Computed values

SevenNet-l3i5 (machine-learned potential) gives SrCoIn (Pnma) (on the lattice of SrIrIn) a VRH shear modulus G of 9.79 GPa, an E_VRH of 27.09 GPa, a Poisson's ratio (Voigt–Reuss–Hill average) of 0.383, a polycrystalline P-wave velocity of 2.955 km/s, a transverse wave speed c_T in a polycrystalline solid of 1.286 km/s and a Debye temperature from elastic constants of 149.0 K.

DFT-PBEsol gives NaCl-type potassium bromide (under uniaxial strain of -1.5% in the [111] direction) an energy difference ΔE with respect to the unstrained lattice of 0.346 meV/atom and a uniaxial tensile stress (negative in compression) of -0.195 GPa.

DFT (r2SCAN) predicts that GaBi (I4/m) has a mean density of states in a window of roughly ±0.2 eV centred on E_F of 0.469 states/eV per atom.

optPBE-vdW predicts that Mo2TiS2Se4 (P-3m1, no. 164) has a volume per atom of 20.8 A^3/atom.

DD-RSH-CAM predicts that C4H3As3 (Pc, no. 7) has a computed E_g (direct) of 3.762 eV.

hybrid DFT (HSE06) gives In2CuMnS4 (Amm2, no. 38) a mean density of states in a window of roughly ±0.2 eV centred on E_F of 0.237 states/eV per atom, a spin polarization ratio near the Fermi energy of -60.31 % and a maximum spin magnetic moment on a single atom of 4.257 μ_B.

hybrid DFT (HSE06) gives K2Au2TiTe4 (C222, no. 21) a computed E_g (direct) of 1.302 eV and a median ħω of optical transitions of 3.901 eV.

LAK predicts that In2AlN3 (P3m1, no. 156) has a hole effective mass (harmonic mean over directions) of 0.430 m0.

hybrid DFT (HSE06) predicts that Cu3Ag3Sn2In2 (Pm) has a formation enthalpy of 0.03 eV/atom.

r²SCAN+D3(BJ) predicts that beta-gallium selenide (P6_3/mmc, no. 194) (under uniaxial strain of -1% in the [0001] direction) has a median ħω of optical transitions of 5.109 eV, an energy difference ΔE with respect to the unstrained lattice of 0.480 meV/atom and a uniaxial tensile stress (negative in compression) of -0.484 GPa.

hybrid DFT (HSE06) gives PtN2 (Pa-3) (-1% biaxial strain in the (111) plane) an electron band mass of 0.68 m0.

DFT (LDA) predicts that Hf2GeSiO8 (P-4m2) (+1.5% biaxial strain in the (001) plane) has an electron band mass of 0.61 m0.

r²SCAN+D3(BJ) gives CSe2 (Cmce) (at 3 GPa) a volume per atom of 23.3 A^3/atom.

hybrid DFT (HSE06) predicts that Pb2YNbO6 (C2/m, no. 12) (+2.4% (001) biaxial strain, out-of-plane dimension fixed) has a computed bandgap of 3.21 eV.

PBEsol+DMFT predicts that Mg4RuZn3 (P4/mmm, no. 123) has a largest screened d-shell local moment in the paramagnetic phase of 0.116 μ_B, a largest instantaneous d-shell magnetic moment of 1.282 μ_B and a mass enhancement m*/m of 1.119.

DFT (r2SCAN) gives Hg2Zn3S5 (R3m, no. 160) (under uniaxial strain of -1% in the [1-100] direction) a volume per atom of 21.9 A^3/atom.